formula	space group	theory	result
AgAuI₂Cl₂	C2/c	r²SCAN+rVV10	mh* (DOS) 4.6 m_0; effective valence band density of states (300 K) 2.5e+20 cm⁻³; energy spacing of the two uppermost valence bands 0.11 eV
ZnHfTeO6	P-31c	r2SCAN	hull distance 149 meV atom⁻¹; E_coh 5.01 eV/atom; crystallographic density Dx 7.28 g cm⁻³; formation enthalpy with spin-orbit coupling -1.983 eV/atom